First-principles data

Task: estimate the GW (G₀W₀@LDA) result for trigonal SnPBr in P3m1 (at a pressure of 2 GPa).
Answer: calculated minimum direct band gap 1.765 eV

Q: What does DFT-LDA give for tetragonal ZnPtY in I4mm ([001]–[100] shear strain: +1.5%)?
A: The N(E) within ~0.2 eV of EF is 0.454 states/eV per atom and the average electron speed at the Fermi level is 5.233 10⁵ m/s.